Q: What does PBEsol ΔSCF on r2SCAN+rVV10 geometries give for a surface Ir atom (bonded to 9 Ir, and to C of the adsorbate; 0.1 Å above the adsorbate-free surface's top heavy atom) beside intact adsorbed CoCp(CO)2 on bare Ir(111) (coverage 0.98 per nm²) (remark: its lab check passed, but had no case like this; partly dissociated, with a bond stretched by over 18%; at best metastable, as a reacted form is lower)?
A: The BE(Ir 4f7/2) relative to the Fermi edge with single-line experimental calibration is 60.40 eV and the Ir 4f7/2 core-level shift with respect to the substrate line is -0.41 eV.